Crystal  System  Functional  Remark  Result
GeSe glass  reaction Ge-Ge + H2 → Ge-H + H-Ge of one molecule with one Ge-Ge bond, one 2.7 Å bond screened for low saddle-point energy, nearest neighbours 3 Se plus 1 Ge for the attacked Ge and 2 Se plus 2 Ge for the leaving Ge, whose remaining bonds lie 101°, 113° and 127° from this one  transition-state theory on r²SCAN+rVV10  not checked against measurements; a learned potential made the glass; other bonds change too; no tunnelling or back reaction  decadic logarithm of the kinetic prefactor in s⁻¹ with the zero-point vibrational term at 25 °C 13.6; log10 of the reaction rate constant k in s⁻¹ at 400 °C, starting from the molecular precursor state beside the bond 10.4; log10 of the rate in s⁻¹, normalized per bond, at the equilibrium gas loading for 1 bar and 400 °C 1.0; decadic logarithm of the kinetic prefactor in s⁻¹ with the zero-point vibrational term at 400 °C 13.5; log10 of the reaction rate constant k in s⁻¹ at 900 °C, starting from the molecular precursor state beside the bond 11.7; log10 of the rate in s⁻¹, normalized per bond, at the equilibrium gas loading for 1 bar and 900 °C 4.0
HfAl2O5 glass  reaction Hf-O + NH3 → Hf-NH2 + H-O of one molecule with one Hf-O bond, at one 3.89 Å bond chosen for a low-lying TS, where the attacked Hf has 6 O neighbors and the leaving O has 1 Al and 2 Hf, at 64°, 67° and 134° to the bond  transition-state theory on r²SCAN+rVV10  not checked against measurements; a learned potential made the glass; other bonds change too; the attacked bond doesn't fully break; a higher saddle may lie on the way; no tunnelling or back reaction  decadic logarithm of the kinetic prefactor in s⁻¹ with the zero-point vibrational term at 25 °C 15.0; decadic logarithm of the kinetic prefactor in s⁻¹ with the zero-point vibrational term at 400 °C 13.9; decadic logarithm of the kinetic prefactor in s⁻¹ with the zero-point vibrational term at 900 °C 13.5